First-principles data

MgZnO2:Hf (Pmc2₁, No. 26) with Hf substituting for 3.12% of the Mg (6.6×10²⁰ cm⁻³), ordered alloy, periodic dopants in charge state q = 0, undoped lattice parameters from r2SCAN, w/o SOC by LAK on r2SCAN geometries (remark: not checked against measurements) -> mean position above Ev of the Hf d level in the conduction band 5.75 eV, Hf d-band minimum in the conduction band (relative to EV) 5.45 eV, top of the Hf-derived d level resonant in the conduction band, referenced to Ev 6.60 eV, fractional occupancy f of the Hf d resonance in the conduction band 0.0 %, percentage hafnium character of the resonant Hf d level in the conduction band 54 %